Q: What does DD-PBE0 on HSE06 geometries give for Cd(In)–C(P) in zinc blende indium monophosphide (F-43m, no. 216) (charge -1, spin 1/2, about C3v symmetry, nucleus: P with 4 In at 2.55 to 2.61 Å, 3.93 Å from the atom with the most spin, mean of 3 alike) (remark: the isotropic part lacks core polarization)?
A: The ³¹P Fermi contact hyperfine constant is 37.8 MHz and the ³¹P anisotropic hyperfine coupling constant b (A∥ = a + 2b) is 16.6 MHz.

Task: estimate the DD-PBE0 on HSE06 geometries result for a Ru(Ga) center in 3C-gallium monophosphide (charge -1, spin 1, about C3v symmetry, nucleus: P with 1 Ru at 2.30 Å and 3 Ga at 2.33 to 2.37 Å, 2.3 Å from the atom with the most spin, mean of 3 alike) (remark: the ground state is unsure; the isotropic part lacks core polarization).
Answer: ³¹P Fermi contact hyperfine constant 50.9 MHz and ³¹P anisotropic hyperfine coupling constant b (A∥ = a + 2b) 11.5 MHz